Formula & Space group & Case & Theory & Result & measured \\
\hline
rubidium titanium telluride RbTiTe$_2$ & R$\bar{3}$m & double counting: fixed, bands: r2scan, kelvin: 600 & r2SCAN+DMFT at 600 K with a fixed double counting & magnetic ions' share of the states at the poorer edge of the gap by DMFT, taken as 0 if there is no gap or a wide band sets it 0.00 % & - \\
potassium tin selenide K$_2$Sn$_2$Se$_3$ & P2$_1$3 & (100) surface & r2SCAN+rVV10 & surface energy 0.35 J/m² & - \\
β′-As$_2$Te$_3$ & - & - & G0W0 with spin-orbit coupling & calculated band gap 0.54 eV & As2Te3 (C2/m): band gap 1.0 eV (298 K) \\
tungsten molybdenum sulfide WMoS$_8$ & Pc & (100) surface & r2SCAN+D4 & surface energy 0.09 J/m² & - \\
BaSrHf2N4 & Cmc21 & - & r2SCAN & net moment 0.00 μB per atom & - \\
Cu1 Ga1 Mn1 O4 Zn1 & I$\bar{4}$ & - & HSEsol & energy of formation -1.56 eV per atom & - \\
silver copper oxide AgCuO$_2$ & C2 & - & r2SCAN+U & net moment 0.00 μB per atom & - \\
barium calcium nickel germanide BaCaNi$_3$Ge$_2$ & Pmma & - & r2SCAN & energy of formation -0.45 eV per atom & - \\
As3 Ga2 Sb1 & P$\bar{3}$m1 & - & r2SCAN+rVV10 & density 6.59 g/cm³; energy above competing phases 267 meV/atom; cohesive energy 3.04 eV/atom; states at Fermi level 0.32 per eV per atom & - \\
VWSi2 & Pmn21 & - & r2SCAN & net moment 0.00 μB per atom & - \\
gallium selenide GaSe & P4$_2$/ncm & (100) surface & r2SCAN+rVV10 & surface energy 0.27 J/m² & - \\
K1 Mn1 O7 Rb1 V2 & P4$_2$/mnm & - & r2SCAN+U & volume 17.6 Å³ per atom & - \\